At the r2SCAN + spin-orbit coupling level, conduction-band electrons in cubic Sc<sub>3</sub>SnB in Pm-3m, #221 (remark: The undoped crystal's own electrons and holes change the coefficient by 10 μV/K or more up to 10²¹ per cm³ at 300 K, up to 10²¹ at 600 K and up to 10²¹ at 900 K, and the second set's often at heavier doping and lower temperature too. Those values, of which some even have their sign reversed, hang on the overlap, and on giving electrons and holes the same relaxation time. r2SCAN can close a real gap. HSE06 gives these bands no gap) shows a Seebeck coefficient S at T = 600 K and doping concentration 1e+18 cm⁻³ of 37 μV K⁻¹, a Seebeck coefficient S at T = 600 K and doping concentration 1e+19 cm⁻³ of 36 μV K⁻¹, a Seebeck coefficient S at T = 600 K and doping concentration 1e+20 cm⁻³ of 33 μV K⁻¹ and a Seebeck coefficient S at T = 600 K and doping concentration 1e+21 cm⁻³ of -12 μV K⁻¹.